Calculated properties

r²SCAN predicts that Pd2Si [P-62m] (Fe2P-type structure, in shear on (11-20) along [0001], other stresses relaxed) has a lowest zone-center optical phonon frequency at 14% shear strain (negative if imaginary) of 1.03 THz.
r²SCAN predicts that WC [P-6m2] (WC-type, [0001] tension under a constant hydrostatic tensile stress of 2 GPa, other stress components relaxed, stress and strain relative to the hydrostatic state) has a lowest phonon frequency at 10% tensile strain (small-supercell wavevectors, translational modes excluded, negative if imaginary) of 3.12 THz.
r²SCAN predicts that PtAl2 [Fm-3m] (fluorite-type structure, in biaxial tension in (111), equal strains in the plane, free along its normal) (remark: past the first instability in r2SCAN) has a lowest phonon frequency at 8% biaxial strain (small-supercell wavevectors, translational modes excluded, negative if imaginary) of -0.62 THz, a lowest phonon frequency at 10% biaxial strain (small-supercell wavevectors, translational modes excluded, negative if imaginary) of -1.12 THz and a lowest phonon frequency at 16% biaxial strain (small-supercell wavevectors, translational modes excluded, negative if imaginary) of -1.95 THz.